Simulation summary

* rutile TiO₂, Ti-site Al adjacent to H at an interstitial site, charge 0, C1 symmetry, atom: the defect's H, with 1 O and 1 Ti as neighbours: r2SCAN (remark: the perfect host has unstable modes in r2SCAN) O-H-Ti angle 65 deg, d(H···O) to the closest acceptor that O–H points towards 2.14 angstrom, donor–acceptor distance d(O···O) for the closest acceptor faced by O–H 3.11 angstrom, O-H···O angle to the nearest acceptor that the O-H bond points toward 172 deg